crystal, case, functional, remark, cluster binding energy per atom vs. separated adatoms on the surface (positive = bound) [eV], detachment energy of one atom to an isolated adatom [eV], Eb = (E_slab + n E_atom − E_cluster/slab)/n [eV], energy to split into supported clusters of 4 and 2 atoms [eV], energy to split into supported clusters of 3 and 3 atoms [eV]
6-atom Co cluster on the TiN(111) surface terminated with a monolayer of NH substituting for the next N layer, "lowest-energy geometry found, no chemical reaction with the support", r2SCAN+rVV10, this method missed its lab check; rests on an intact structure that is metastable against reacting with the surface; an idealized termination, -0.04, -0.21, 2.99, -1.15, -2.26